sodium yttrium platinum arsenide NaYPt<sub>2</sub>As<sub>2</sub> (P6<sub>3</sub>/mmc, No. 194) / r²SCAN / ΔE<sub>f</sub> -0.95 eV per atom
FeRh2Zn (Fm-3m) / r²SCAN / ΔE<sub>f</sub> -0.40 eV per atom
La2PI (P-3m1) / r²SCAN / ΔE<sub>f</sub> -1.63 eV per atom
lithium chromium fluoride LiCrF<sub>4</sub> (Cmmm, No. 65) / r²SCAN+U / ΔE<sub>f</sub> -3.10 eV per atom
potassium thallium oxide KTlO (C2/m, No. 12) / r²SCAN+rVV10 / ΔE<sub>f</sub> -1.13 eV per atom
intermetallic Pd<sub>2</sub>ZrIn (Fm-3m, No. 225) / r²SCAN / ΔE<sub>f</sub> -0.75 eV per atom
intermetallic MgZrNi<sub>2</sub>Bi<sub>2</sub> (Pmn2<sub>1</sub>, No. 31) / r²SCAN+rVV10 / ΔE<sub>f</sub> -0.40 eV per atom
intermetallic PdAuCd<sub>2</sub> (Fm-3m, No. 225) / GGA-PBEsol / ΔE<sub>f</sub> -0.30 eV per atom
lithium phosphide LiP<sub>4</sub> (C2/m, No. 12) / r²SCAN / ΔE<sub>f</sub> -0.22 eV per atom
Ba6 Cd1 Nb2 O18 Sn3 (I4/m, No. 87) / r²SCAN / ΔE<sub>f</sub> -2.69 eV per atom
titanium nitride fluoride (Pmmn, No. 59) / r²SCAN+rVV10 / ΔE<sub>f</sub> -2.52 eV per atom
hafnium rhodium nitride Hf<sub>3</sub>RhN (Cmcm, No. 63) / r²SCAN / ΔE<sub>f</sub> -1.23 eV per atom